First-principles data

(111)-oriented silicon with H termination (1 H per surface Si), reaction Si-H* + Ti(NMe2)4 → Si-Ti(NMe2)3* + HNMe2 (ligand exchange on a hydrogen-ended surface), simulation cell of area 1.15 nm²
functional: r2SCAN+rVV10
remark: its k-points omit Γ, so the gap may be too wide
highest occupied level of the slab (before the step, relative to vacuum): -5.05 eV
lowest unoccupied level of the slab (before the step, relative to vacuum): -3.62 eV
highest occupied level of the slab (after the step, with any gaseous product gone, relative to vacuum): -3.93 eV
lowest unoccupied level of the slab (after the step, with any gaseous product gone, relative to vacuum): -2.51 eV

sellaite (magnesium difluoride), vanadium substitutional on magnesium
functional: HSE06
remark: this method missed its lab check on levels
zero phonon line (hole capture at charge 0): 5.04 eV
relaxation energy (hole capture at charge 0): 1.65 eV
mean phonon energy (hole capture at charge 0): 64 meV
lower bound on the Huang Rhys factor (hole capture at charge 0): 25.8
classical barrier to nonradiative capture (hole capture at charge 0): 1.73 eV
emission peak if radiative (hole capture at charge 0): 3.38 eV

cubic yttrium(III) oxide, calcium substitutional on yttrium next to a nitrogen substitutional on oxygen, minimum-energy configuration at every charge state
functional: r2SCAN
remark: not checked against measurements
relaxation volume (charge +1, Fermi level at the valence band top): 4.0 Å³
relaxation volume (charge +1, Fermi level at the conduction band bottom): 8.4 Å³

reaction Rh(acac)(cod)(g) + 22 HCOOH(g) → Rh(s) + 35 CO(g) + 41/2 H2(g) + 11 H2O(g), acac: acetylacetonate, cod: 1,5-cyclooctadiene
functional: rev-vdW-DF2
remark: this method missed its lab check, putting depositions too far uphill
electronic reaction energy: 39.48 eV
reaction free energy with each gas at 1 bar (200 °C): 3.63 eV
reaction free energy with each gas at 1 bar (300 °C): -2.55 eV
reaction free energy with each gas at 1 bar (400 °C): -8.74 eV

wurtzite GaN with Ca on 4.17% of the cation sites and Ge on 4.17% of the cation sites, stress-free, one quasi-random Ga44Ca2Ge2N48 cell, lowest unconstrained path found for polarization reversal in 48 formula units
functional: HSE06 on r2SCAN+rVV10 geometries
calculated band gap (at the transition state): 3.01 eV

In-Ga-Zn oxide (amorphous, 2:3:1 metal atomic ratio), O atom (bonded to 3 In, 1 Ga and 1 Zn; to 1 In, 1 Ga and 1 Zn without the defect; 2.62 Å from the defect) at an O vacancy with one H 4.2 Å away (charge -1; as H on metal; the missing O was bonded to 2 In and 2 Ga; the metals nearest to the vacant site are In at 1.6 Å, Zn at 1.8 Å, Ga at 1.9 Å, Ga at 3.1 Å and Ga at 3.6 Å)
functional: HSE06 on r2SCAN geometries
remark: such values missed their lab check; a learned potential made the glass; it may ionize in a larger cell; metals trap two of the electrons, and in HSE06 such forms are almost never as stable as charge +1
quadrupole coupling C_Q of ¹⁷O: 3.13 MHz

standard-density a-SiO$_2$ network prepared by the bond-switch technique, one Xe atom
functional: transition-state theory on r2SCAN on r2SCAN+rVV10 geometries
remark: not checked against measurements; the glass is a bond-switching model; uncertain by an order of magnitude or more; a real film may be far more permeable
log10 of the permeability in mol/(m s Pa) (dilute gas, 25 °C, median over 5 cells): -63.5
log10 of the permeability in mol/(m s Pa) (dilute gas, 200 °C, median over 5 cells): -45.4
log10 of the permeability in mol/(m s Pa) (dilute gas, 400 °C, median over 5 cells): -36.2
log10 of the permeability in mol/(m s Pa) (dilute gas, 900 °C, median over 5 cells): -26.9

(100) surface of TiN, initially bare, with 11.2 oxygen atoms added per square nanometer, recoil ejection of O from the surface, PKA: outermost O with 2 O–Ti bonds to the surface, E$_{PKA}$ = 10.04 eV, direction: outward normal, cell: 0.71 nm², temperature: 0 K, one trajectory
functional: r2SCAN molecular dynamics
gain in potential energy (at 5.01 fs): 1.41 eV
gain in potential energy (at 10.73 fs): 4.13 eV
gain in potential energy (at 16.65 fs): 5.91 eV
gain in potential energy (at 25.47 fs): 7.12 eV
gain in potential energy (at 36.48 fs): 8.06 eV
gain in potential energy (at 49.93 fs): 8.41 eV

vanadium mononitride (space group P$\bar{6}$m2), vacancy-mediated migration of iron, substituting for N, as a complex with a vacant N site
functional: optB86b-vdW on r2SCAN geometries
remark: the same calculation in r2SCAN missed its lab check; an upper bound
activation energy of diffusion at a fixed vacancy concentration: 1.86 eV

amorphous hydrogenated silicon-rich nitride (SiN:H) with 13 atomic percent hydrogen (simulation cell Si$_{52}$N$_{56}$H$_{16}$), reaction Si-Si + NH3 → Si-NH2 + H-Si of one molecule with one Si-Si bond, search over bonds of this kind, lowest result
functional: r2SCAN+rVV10
remark: barely checked against measurements; the glass is a bond-switching model; probably about 0.2 eV too low, to judge by coupled cluster on molecules; a higher saddle may lie on the way
transition-state energy (relative to the free gas and the empty glass): 0.47 eV

substitutional magnesium at the Hf site in the 180° polarization domain wall lying on (010) in Pca2_1 HfO$_2$, defect of charge -2 at (0, 0, 0) in paraelectric parent coordinates, one per 53 Å² of wall, tetragonal pattern unreversed, polar layers unshifted, oxygen staying within its cation tetrahedron as the wall advances
functional: r2SCAN on r2SCAN+rVV10 geometries
remark: not checked against measurements; uncorrected for its images' field, which can attract the wall
barrier for the wall to step through the defect (easier direction): 0.161 eV
barrier for the wall to step through the defect (harder direction): 0.344 eV
highest overall climb for the wall to pass the defect (easier direction): 0.440 eV
highest overall climb for the wall to pass the defect (harder direction): 0.453 eV

first TS for cleaving the Si-C bond of an organosilicate low-k cluster, Si(OH)$_3$-CH$_3$, by aqueous HF, 1 further explicit water, etchant at 1 mol/L, associative path; at this point: Si-F forms
functional: ωB97M-V/SMD//B3LYP-D4
Si-C Wiberg bond order (bond to the leaving group): 0.74
intrinsic atomic orbital charge on the central Si: 1.85 e
intrinsic atomic orbital charge on the leaving C: -0.97 e
Si-F Wiberg bond order (forming bond): 0.17

In-Ga-Zn oxide (amorphous, 2:1:1 metal atomic ratio), O atom (neighbours In at 2.04 Å (which has 6 O), Zn at 2.09 Å (5 O), In at 2.23 Å (6 O), In at 2.26 Å (7 O)), no defects, quench #8, broadening = 1 eV, energy calibrated to expt. ZnO peak
functional: LAK with a full core hole on r2SCAN geometries
remark: not checked against measurements; a learned potential made the glass
peak cross-section of the O K-edge absorption (1st of 5 peaks): 0.85 Mb
peak cross-section of the O K-edge absorption (2nd of 5 peaks): 0.59 Mb
peak cross-section of the O K-edge absorption (3rd of 5 peaks): 0.69 Mb
peak cross-section of the O K-edge absorption (4th of 5 peaks): 0.68 Mb
peak cross-section of the O K-edge absorption (5th of 5 peaks): 0.38 Mb

Ru$_2$Al$_3$ (space group I4/mmm), suspended (110)-oriented film, 1.09 nm in thickness,, 5-layer slab
functional: r2SCAN
remark: not checked against measurements
excess energy over the bulk crystal (0 K): 0.344 eV/atom
excess energy per nominal surface area (0 K): 2.22 J/m²

Au/Ru(0001) (single adatom, 3% biaxial compression)
functional: transition-state theory on PBEsol with r2SCAN+rVV10's prefactor
remark: not checked against measurements; only a scale, as the barrier is under 3 kT
rate per path of hopping in the easiest direction (250 °C): 1.1e+11 s⁻¹
rate per path of hopping in the easiest direction (400 °C): 1.7e+11 s⁻¹

HfZrO4 (space group Pc), Al on Hf's site next to N on O's site, polar orthorhombic phase, Hf and Zr in alternate (001) planes, charge +1, spin 1/2, on the O site with 2 Hf and 1 Zr at a mean 2.11 Å, about C1 symmetry, nucleus: Al with 4 O at 1.81 to 2.00 Å and 1 N at 1.93 Å, part of the defect, 1.93 Å from the atom with the most spin
functional: HSE06
remark: the isotropic part lacks core polarization
isotropic ²⁷Al hyperfine coupling a: -33.4 MHz
axial ²⁷Al hyperfine coupling b (A∥ = a + 2b): 0.71 MHz

CH$_3$ on Si-terminated tetragonal MoSi$_2$(112) in the presence of preadsorbed iodine (5.6 × 10¹⁴ atoms/cm²), A = 1.24 nm²
functional: rev-vdW-DF2
remark: the surface itself rearranges; the search may have missed a lower arrangement of the layer
shortest bond from adsorbate C to surface Si: 1.88 Å
C-H bond length within the adsorbate: 1.10 Å

aqueous cleavage of the Si-O bond of Si(OH)F2-OH by F⁻ with NH4⁺, associative route in 1 M pre-associated etchant with 3 extra explicit solvent waters
functional: r2SCAN-D4/SMD//B3LYP-D4
remark: this method missed its lab check; the change with temperature is unreliable
log10 of the Eyring rate per bond in s⁻¹ (80 °C, 1 mol/L of preassociated etchant): 6.1

amorphous oxide of In and Zn in the atomic ratio 2:1, O atom (bonded to 3 In and 1 Zn; 2.54 Å from the defect) at interstitial H (charge -1; as H on metal; nearest metals Zn at 2.0 Å, In at 2.0 Å, Zn at 2.0 Å, Zn at 2.3 Å and Zn at 3.1 Å)
functional: HSE06 on r2SCAN geometries
remark: such values missed their lab check; a learned potential made the glass; it may ionize in a larger cell; usually not the lowest form at this charge
quadrupole coupling C_Q of ¹⁷O: -2.96 MHz

amorphous In-Ga oxide (In:Ga = 1:5), Ga atom (bonded to 5 O; 3.82 Å from the defect) at an O vacancy holding one H (charge +1; as H on metal; the missing O was bonded to 3 Ga; nearest metals Ga at 1.7 Å, Ga at 2.1 Å, Ga at 2.2 Å, Ga at 3.4 Å and Ga at 3.6 Å)
functional: HSE06 on r2SCAN geometries
remark: such values missed their lab check; a learned potential made the glass; the structure isn't a minimum in HSE06
quadrupole coupling C_Q of ⁷¹Ga: -20.7 MHz

Ge$_4$SeS$_3$ (space group P$\bar{1}$), interstitial chromium, ordered phase of the alloy
functional: r2SCAN+rVV10
distance from the Cr atom to its nearest neighbour, S (charge +3): 2.35 Å
distance from the Cr atom to its nearest neighbour, S (charge +2): 2.34 Å
distance from the Cr atom to its nearest neighbour, S (charge +1): 2.39 Å
distance from the Cr atom to its nearest neighbour, S (charge 0): 2.27 Å
distance from the Cr atom to its nearest neighbour, S (charge -1): 2.28 Å

CH3 adsorbed on Ru/Si-terminated CsCl-type RuSi(110) precovered with 8.2 CH3 per nm², 0.97 nm² cell
functional: rev-vdW-DF2
remark: the surface itself rearranges; the layer rearranges into a higher form than its reference, and a lower one may exist
net Bader charge on the adsorbate: -0.27 e
work function change on adsorption: -0.16 eV
highest harmonic wavenumber of the adsorbate: 3052 cm-1

gallium(III) arsenide, silicon substitutional on gallium next to a gallium vacancy, minimum-energy configuration at every charge state
functional: DD-r2SCAN
relaxation volume (charge -1, Fermi level at the valence band top): -16.8 Å³
relaxation volume (charge -1, Fermi level at the conduction band bottom): -35.1 Å³
slope of the formation energy with tensile biaxial strain in the (001) plane (charge -1, Fermi level at the valence band top, minimum over orientations): 81 meV/%
slope of the formation energy with tensile biaxial strain in the (001) plane (charge -1, Fermi level at the valence band top, maximum over orientations): 101 meV/%
slope of the formation energy with tensile strain under uniaxial stress along [110] (charge -1, Fermi level at the valence band top, minimum over orientations): 14 meV/%
slope of the formation energy with tensile strain under uniaxial stress along [110] (charge -1, Fermi level at the valence band top, maximum over orientations): 71 meV/%

In-Ga-Zn oxide (amorphous, 1:2:1 metal atomic ratio), In atom (bonded to 6 O; to 7 O without the defect; 3.67 Å from the defect) at interstitial H (charge -1; as H on metal; nearest metals Ga at 1.6 Å, Zn at 2.6 Å, Ga at 2.8 Å, Zn at 2.9 Å and In at 3.0 Å)
functional: LAK on r2SCAN geometries
remark: such values missed their lab check, which had only other elements; a learned potential made the glass; usually not the lowest form at this charge; includes a lasting rearrangement of the glass; the sign means little, as η is near 1
quadrupole coupling C_Q of ¹¹⁵In: 207 MHz

antipolar Pbca-Hf$_{0.5}$Zr$_{0.5}$O$_2$ with 18.8% of the host cations replaced by thulium and 4.69% of the oxygen sites left vacant to compensate, zero stress, one Hf$_{13}$Zr$_{13}$Tm$_6$O$_{61}$ special quasirandom structure (SQS)
functional: r2SCAN+rVV10
remark: a more distorted form of the stress-free antipolar phase is lower
effective coordination number of Tm: 6.6
mean bond length of Tm: 2.256 Å
effective coordination number of Hf: 6.6
mean bond length of Hf: 2.125 Å
effective coordination number of Zr: 6.5
mean bond length of Zr: 2.143 Å

cubic diamond (carbon), substitutional chlorine dopant, μ$_{tot}$(q = +2) = 1 μB, μ$_{tot}$(q = +1) = 2 μB
functional: HSE06
remark: the spin is unsure
mass-weighted displacement ΔQ between the charge states (+2/+1): 1.06 amu^½ Å
largest displacement of an atom between the charge states (+2/+1): 0.17 Å

bare Cu(111) slab, C atom (bonded to 3 F and I) of intact adsorbed CF3I, surface concentration Γ = 1.14 nm⁻²
functional: r2SCAN ΔSCF on r2SCAN+rVV10 geometries
remark: its lab check passed, but had no case like this
core-level C 1s binding energy (from the Fermi level, calibrated to one measured line): 289.54 eV

gallium(III) nitride, sulfur substitutional on nitrogen next to a tin substitutional on gallium, M$_{tot}$ = 0 μ_B at q = +2, M$_{tot}$ = 1 μ_B at q = +1, metastable state at q = +2
functional: HISS + one-dimensional multiphonon theory with HSE06 coupling
remark: the pair isn't bound at some charges; from an extrapolated curve; near or past the s-wave limit, so it only shows fast capture; such values missed their lab check badly, and real capture can be far faster
direct multiphonon capture cross-section at 300 K (electron capture at charge +2): 1.3e-12 cm²

formation of RuCl3 and CH3Cl from RuCl4 and CH3 via gas-phase abstraction
functional: transition-state theory with Eckart tunneling on ωB97M-V//ωB97X-D3(BJ)
remark: not checked against measurements; a ground state's spin is unsure; needs a change of spin, so may be far slower; another path, which needs no crossing of spins, may set the rate; overstated, as the saddle lies below the reactants
log10 of the rate constant in cm³ molecule⁻¹ s⁻¹ (100 °C, quartet path, high-pressure limit): -9.2
log10 of the rate constant in cm³ molecule⁻¹ s⁻¹ (200 °C, quartet path, high-pressure limit): -9.3
log10 of the rate constant in cm³ molecule⁻¹ s⁻¹ (300 °C, quartet path, high-pressure limit): -9.5
log10 of the rate constant in cm³ molecule⁻¹ s⁻¹ (400 °C, quartet path, high-pressure limit): -9.7

zirconium mononitride (space group Fm$\bar{3}$m), suspended (110)-oriented film, 1.78 nm in thickness,, 11-layer slab at 300 K, current in the [1$\bar{1}$0] direction
functional: r2SCAN
remark: not checked against measurements; magnetic here, unlike the bulk, perhaps spuriously
ballistic conductance per width (Fermi level shifted by -0.2 eV): 17.5 G₀/nm
ballistic conductance per width (Fermi level shifted by -0.1 eV): 18.0 G₀/nm
ballistic conductance per width (Fermi level shifted by +0.1 eV): 19.5 G₀/nm
ballistic conductance per width (Fermi level shifted by +0.2 eV): 18.6 G₀/nm

gaseous Rh(Me-amd)(C2H4), name: (N,N'-dimethylacetamidinato)(ethylene)rhodium
functional: binary-encounter-Bethe (BEB) theory on G0W0 levels//ωB97X-D3(BJ)
remark: not checked against measurements
peak total electron-impact ionization cross section: 30.8 Å²
electron energy at the peak of the ionization cross section: 72 eV

monoclinic hafnium dioxide, selenium substitutional on oxygen, 1 × 10²⁰ cm⁻³ of neutral defects on threefold O sites, Se in a relaxed off-centre position
functional: r2SCAN + T-matrix and Boltzmann transport
remark: this method missed its lab check; the host's anharmonic force constants fit less well than usual
mean phonon-defect scattering rate from the force-constant change alone (1.5 THz): 3.9 ns⁻¹
mean phonon-defect scattering rate from the force-constant change alone (2 THz): 17 ns⁻¹
mean phonon-defect scattering rate from the force-constant change alone (3 THz): 67 ns⁻¹
mean phonon-defect scattering rate from the force-constant change alone (4 THz): 77 ns⁻¹
mean phonon-defect scattering rate from the force-constant change alone (6 THz): 130 ns⁻¹
mean phonon-defect scattering rate from the force-constant change alone (8 THz): 140 ns⁻¹